O4 Sn1 Ti1(100) in Pmn2_1, d_slab = 6.2 Å; PBEsol; specific surface energy 1.42 J/m²
O4 Si1 W1(100) in Cmmm, d_slab = 6.4 Å; PBE (remark: doubtful: it includes the strain energy of another functional's geometry); specific surface energy 0.91 J/m²
eta2-AlCu(100) in C2/m, d_slab = 8.8 Å; PBEsol; specific surface energy 1.56 J/m²
costibite CoSbS(100) in Pmn2_1, d_slab = 5.4 Å; PET-OMat-S (machine-learned potential); specific surface energy 0.96 J/m²